pyrochlore Mn₂Lu₂O₇, (211) surface
functional: r2SCAN+U
surface energy: 1.98 J/m²

In₃AuPd₂Ti₃Li₂ in P3m1, No. 156
functional: HSEsol
high-frequency dielectric constant ε∞: 22.63
lowest zone-centre optical mode frequency: 65 cm-1
maximum phonon frequency ω_max at Γ (with NAC): 410 cm-1

Sr₂Ba₃Ge₂N₆ in C2/c, No. 15
functional: HSE
average volume per atom: 19.0 Å³/atom

Mn₅Co₃O₁₆ in Cm, No. 8
functional: r2SCAN+U
bulk modulus B0: 156 GPa

Ta₂Sr₃O₈ in C2/c, No. 15
functional: r²SCAN
average volume per atom: 15.3 Å³/atom

Ru₄Sc₂La₃KAs₄O₅ in P4/mmm, No. 123
functional: r²SCAN
magnetization M: 0.00 Bohr magnetons per atom

AlFe₂ in I4/mmm, No. 139
functional: r²SCAN
average volume per atom: 12.4 Å³/atom

PtMgO₃ in C2/m, No. 12
functional: r²SCAN
BTE-calculated LTC along the a axis at 300 K using r2SCAN: 11.44 W/(m K)
BTE-calculated b-direction phonon thermal conductivity κph at 300 K in r2SCAN: 13.80 W/(m K)
phonon thermal conductivity along the c axis at 300 K from r2SCAN Boltzmann transport calculations: 5.10 W/(m K)
phonon mean free path at which the normalized cumulative κL reaches 0.5 (BTE with r2SCAN, T = 300 K): 36.3 nm
average lattice thermal conductivity κL at 300 K without isotope scattering (Boltzmann transport equation, r2SCAN): 9.84 W/(m K)
4-phonon to total scattering rate ratio for heat-carrying modes (phonon BTE, r2SCAN, 300 K): 7.8 %